Calculated properties

calcium lanthanum cadmium silicide CaLaCd2Si2 (Imm2) by GGA-PBEsol (remark: doubtful: the cell and its end members may not have kept one structure) -> E_mix (ref. LaCdSi and CaCdSi, both P63/mmc) 16.50 meV atom⁻¹